Within DFT-PBE, CSn5 (P3m1) is found to have a density of 5.687 g/cm³, a mean distance to the nearest neighbour of 2.551 Å, a lattice constant a of 4.310 Å, a lattice constant c of 10.99 Å and a mean distance from the Sn site to its first shell of neighbours of 2.729 Å.
Within PET-MAD-S 1.6 (machine-learned potential), Hf2NbC2N (P3m1) is found to have a formation energy of -1.24 eV/atom.
NbNBr (Pmn2_1) (+1.5% [100] uniaxial strain, lateral dimensions fixed) was studied in r2SCAN+D3(BJ), where its density of states within about 0.2 eV of the Fermi level equals 0.423 states/eV per atom, its energy relative to the unstrained cell equals 2.317 meV/atom and its uniaxial stress, positive in tension equals 2.280 GPa.
Within DFT-PBE, nickel silicide (NiSi2) (I4/mcm) is found to have a density of states within about 0.2 eV of the Fermi level of 0.301 states/eV per atom.